Calculated properties

At the HSE06 level, Cr6GeSn (space group P-3m1) ((2+2) SL) shows a formation energy of 0.92 eV/atom.

At the PET-MAD-S 1.6 (machine-learned potential) level, TaV4Zr (space group F-43m) ((1+1) SL) shows a shear modulus (Hill average) of 43.12 GPa, a Young's modulus (Hill average) of 116.7 GPa, a highest zone-centre vibration of the computed cell of 246.5 cm⁻¹, a Poisson's ratio (Hill average) of 0.353, a longitudinal speed of sound in a polycrystal of 4.763 km/s and a transverse speed of sound in a polycrystal of 2.271 km/s.

At the HSE06 level, Ag2Ga (space group Cmcm) shows a volume of 17.2 Å³/atom.

According to PBEsol, Zr6Ga2CN (space group Amm2) (2 + 2 superlattice) has a formation energy of -0.96 eV/atom.

According to PET-OMat-S (machine-learned potential), Li4ReS6W (space group R-3) ((1+1) SL) has a volume of 15.1 Å³/atom.

At the r²SCAN level, Te2TiZr (space group P-6m2) ((3+3) SL) shows a volume of 22.8 Å³/atom.

According to TM, AgPdY2 (space group Fm-3m) has a density of states within about 0.4 eV of the Fermi level of 0.738 states/eV per atom.

At the PBEsol level, AlGaN2 (space group R3m) ((1+1) SL) shows a volume of 10.9 Å³/atom.

According to PBEsol, CoCrFe2 (space group I-4m2) (remark: doubtful) has a net magnetic moment of 0.27 μB/atom.

At the PBEsol level, Co2Ta2TiZr (space group Cmme) ((2+2) SL) shows a density of states within about 0.4 eV of the Fermi level of 1.109 states/eV per atom.

At the SevenNet-l3i5 (machine-learned potential) level, Au2CuPdPt2Ti2 (space group P-4m2) ((1+1) SL) shows a formation energy of -0.57 eV/atom.

According to PBEsol, Sr2CaNBi (space group P4/mmm) has a volume of 26.2 Å³/atom.